Computed values

1. Si in Fd-3m, No. 227, Cr interstitial at the 90° Shockley partial dislocation, Burgers vector 1/6⟨112⟩, line along ⟨110⟩, glide plane (111), core structure: glide set, with the single-period reconstruction, one defect per 15.4 Å of line: r²SCAN (remark: not checked against measurements) transition level above the bulk valence band (+1/0, at the core) 0.41 eV, transition level above the bulk valence band (+1/0, in the bulk) 0.71 eV
2. GaAs in F-43m, No. 216, Ga vacancy at the Ga-core 90° Shockley partial, Burgers vector 1/6⟨112⟩, line along ⟨110⟩, glide plane (111), core structure: glide set, with the double-period reconstruction, one defect per 16.0 Å of line: r²SCAN (remark: not checked against measurements; includes the potential of a charged line, which depends on the cell) transition level above the bulk valence band (+1/-1, at the core) 0.69 eV